bare monoclinic ZrO2(-111), surface Zr atom (bonded to 6 O, and to N of the adsorbate; 0.8 Å below the adsorbate-free surface's top heavy atom) beside intact adsorbed SiMe2(NMe2)2, coverage 0.75 per nm² by r2SCAN ΔSCF on r2SCAN+rVV10 geometries (remark: its lab check passed, but had no case like this; its calibration, in a metal, may not carry over; less sure for a transition metal in a compound) → core-level Zr 3d5/2 binding energy (from the vacuum level of the adsorbate-free surface, calibrated to one measured line) 186.59 eV